Calculated properties

When the Mn-Fe-Ga compound MnFe6Ga (space group P-6m2) is calculated with DFT-PBEsol (remark: doubtful), the a is 4.992 Å, the c lattice constant is 4.006 Å, the density ρ is 8.828 g/cm3, the average nearest-neighbor distance ⟨dNN⟩ is 2.435 Å and the Fe–neighbour distance averaged over the 12 closest atoms is 2.478 Å.